At the PET-OMAD-S (machine-learned potential) level, IrPtSi(110) in No. 216 (9.9 Å thick layer) shows a surface formation energy of 2.29 J/m².
At the MACE-MPA-0 (machine-learned potential) level, the (11-20) surface of Y2TeS in R3m (7.9 Å film) shows a surface formation energy of 0.83 J/m².
According to PBEsol, the (11-20) surface of MnPtAl in P63/mmc (8.6 Å film) has a surface formation energy of 1.88 J/m².
At the r2SCAN level, InGa₄P₄As(010) in No. 8 (7.9 Å thick layer) shows a surface formation energy of 0.79 J/m².
According to HISS, Y₂InP(112̄0) in No. 166 (3.9 Å thick layer) (remark: doubtful: it includes the strain energy of another functional's geometry) has a surface formation energy of 1.18 J/m².
According to SevenNet-l3i5 (machine-learned potential), MgRuIrGe(110) in No. 216 (4.3 Å thick layer) has a surface formation energy of 1.50 J/m².
At the r2SCAN level, In₂Ga₂P₃As(010) in No. 8 (8.1 Å thick layer) shows a surface formation energy of 0.62 J/m².
At the rev-vdW-DF2 level, the (010) surface of AgH3NBr in P21/m (5.9 Å film) (remark: doubtful: it includes the strain energy of another functional's geometry) shows a surface formation energy of 0.18 J/m².
At the SOGGA level, the (110) surface of Na2LiCoH6 in Fm-3m (9.9 Å film) (remark: doubtful: it includes the strain energy of another functional's geometry) shows a surface formation energy of 0.64 J/m².
At the HISS level, CaZr₅N₆(010) in No. 12 (14.6 Å thick layer) (remark: doubtful: it includes the strain energy of another functional's geometry) shows a surface formation energy of 3.42 J/m².
At the PBEsol level, GaAl₃P₃As(112̄0) in No. 156 (7.8 Å thick layer) shows a surface formation energy of 0.81 J/m².
At the r²SCAN+SOC level, HfTi₃C₂N₂(110) in No. 99 (4.4 Å thick layer) (remark: doubtful: it includes the strain energy of another functional's geometry) shows a surface formation energy of 1.65 J/m².